First-principles data

1. AuPdNi [Cmcm]: DFT (r2SCAN) magnetic moment 0.33 Bohr magnetons per atom
2. Cu$_{2}$Mn$_{2}$Sr$_{3}$As$_{4}$ [P-3m1]: DFT (r2SCAN) magnetic moment 0.00 Bohr magnetons per atom
3. VNiPd [C2/m]: DFT (r2SCAN) magnetic moment 0.00 Bohr magnetons per atom
4. CoS [C2/m]: r2SCAN+rVV10 magnetic moment 0.00 Bohr magnetons per atom